First-principles data

| formula | space group | case | theory | remark | substitution energy [eV] |
|---|---|---|---|---|---|
| Ga$_2$In$_6$As$_5$Sb$_3$ | Pm | Te substituting for Sb (TeSb) (next to 1 Ga and 3 In), 1 in 6 | AM05 | doubtful: it includes the strain energy of another functional's geometry | -0.16 |
| Rb2AuCl | R-3m | Se substituting for Cl, 1 in 7 | DFT (r2SCAN) | - | 3.21 |
| Ni2Mn3O8 | C2/m | Sb substituting for Ni, 1 in 8 | N12 | doubtful: it includes the strain energy of another functional's geometry | 0.08 |
| CuInCrS4 | Imma | Fe substituting for Cu, 1 in 4 | DFT (PBEsol) | - | -0.12 |
| Al$_2$CaSiO$_6$ | Cc | Cd substituting for Al (CdAl) (4-fold site), 1 in 8 | hybrid DFT (HSE06) | - | 8.70 |
| CoPdO$_2$ delafossite | - | Ru substituting for Pd (RuPd), 1 in 7 | DFT (PBEsol) | doubtful | 1.03 |
| Cd$_3$Mg$_3$Se$_2$Te$_4$ | P3m1 | In substituting for Mg (InMg) (site 2 of 3), 1 in 9 | hybrid DFT (HSE06) | doubtful: it includes the strain energy of another functional's geometry | 2.39 |
| InSb-IV | Cmcm | vanadium substituting for In (site 2 of 2), 1 in 12 | DFT-LDA | doubtful: it includes the strain energy of another functional's geometry | 1.44 |
| MnYBaS$_4$ | P2$_1$/m | Ca substituting for Ba (CaBa), 1 in 4 | DFT (r2SCAN) | - | 0.89 |
| Ca3Mg2Al7 | C2/m | Ga substituting for Al (6-fold site), 1 in 21 | DFT (r2SCAN) | - | -0.13 |
| AlLiSi$_2$O$_6$ | C222 | Hg substituting for Al (HgAl), 1 in 4 | DFT (PBEsol) | - | 9.19 |
| Al$_{16}$Pt$_7$Ti$_6$ | Fm$\bar{3}$m | Nb substituting for Ti (NbTi), 1 in 6 | rMS-RPBEl | doubtful: it includes the strain energy of another functional's geometry | 0.41 |
| Ga$_3$In$_2$As$_4$Sb | F222 | Zn substituting for In (ZnIn), 1 in 6 | BEEF-vdW | - | -0.08 |
| Nb3In | Pm-3n | Ta substituting for Nb, 1 in 24 | BEEF-vdW | doubtful: it includes the strain energy of another functional's geometry | 0.18 |
| La2Pt3AgGe4 | C222 | Sb substituting for Ge (site 3 of 3), 1 in 12 | DFT (PBEsol) | - | -0.12 |
| In$_3$Ag$_2$RhLa$_3$ | P31m | Sn substituting for In (SnIn), 1 in 9 | optB88-vdW | doubtful: it includes the strain energy of another functional's geometry | -0.44 |
| Ga$_3$InN$_2$Sb$_2$ | C2 | Cd substituting for In (CdIn), 1 in 4 | PET-MAD-S 1.6 (machine-learned potential) | - | 0.28 |
| NiCo$_2$FeB$_4$ | Pm | Cr substituting for Fe (CrFe), 1 in 4 | DFT (r2SCAN) | - | 0.10 |
| CaLa5S8 | I-4 | Gd substituting for La (site 1 of 2), 1 in 10 | hybrid DFT (HSE06) | doubtful: the cells may be in different spin or electronic states, so their differences needn't come from the stated change | 0.39 |
| BiCuSr | P6$_3$/mmc | Cd substituting for Cu (CdCu), 1 in 8 | vdW-DF | doubtful: it includes the strain energy of another functional's geometry | 0.46 |
| HfZrSn | P31m | Nb substituting for Hf, 1 in 9 | r²SCAN+D3(BJ)+SOC | doubtful: it includes the strain energy of another functional's geometry | 0.43 |
| Pt$_2$LaB$_2$C | I4/mmm | Ge substituting for C (GeC), 1 in 5 | PET-OMat-S (machine-learned potential) | - | 2.44 |
| Mn$_3$V$_4$GdO$_{12}$ | Im$\bar{3}$ | Co substituting for Mn ($\mathrm{Co_{Mn}}$), 1 in 6 | DFT (r2SCAN) | - | 2.00 |
| Ag$_3$ZrSc$_4$ | P4/mmm | Au substituting for Ag (AuAg) (14-fold site), 1 in 12 | DFT (PBEsol) | - | -1.12 |
| V5S4 | I4/m | Cl substituting for S, 1 in 12 | DFT (PBEsol) | - | 1.67 |
| Mg6ZnGa | Amm2 | In substituting for Ga, 1 in 8 | DFT (r2SCAN) | - | -0.10 |
| Cs3H2F | Immm | Ba substituting for Cs (site 2 of 2), 1 in 27 | r²SCAN+SOC | doubtful | 0.14 |
| Fe4TiSi3 | P4/mmm | Sb substituting for Si (site 3 of 3), 1 in 12 | DFT-LDA | doubtful: it includes the strain energy of another functional's geometry | 3.40 |
| BeZn3Se4 | P-43m | As substituting for Se, 1 in 16 | DFT (r2SCAN) | - | 2.27 |
| CdHg3SeTe3 | Amm2 | Bi substituting for Hg (next to 1 Se and 3 Te), 1 in 12 | MACE-MPA-0 (machine-learned potential) | - | 0.70 |
| MgCd4SeTe4 | Cm | As substituting for Te (site 3 of 4), 1 in 12 | DFT (PBEsol) | - | 1.75 |
| Hf2Ni12P7 | P-6 | Zr substituting for Hf (18-fold site), 1 in 4 | N12 | doubtful: it includes the strain energy of another functional's geometry | -0.33 |